DFT results

formula	space group	system	theory	(2+/0) transition level above the valence band [eV]	(2+/0) transition level below the conduction band [eV]	(0/2-) transition level above the valence band [eV]	(0/2-) transition level below the conduction band [eV]
cubic yttrium oxide	Ia-3, No. 206	(Hᵢ–Ge_Y) defect complex	hybrid DFT (HSE06)	3.22	2.43	4.13	1.53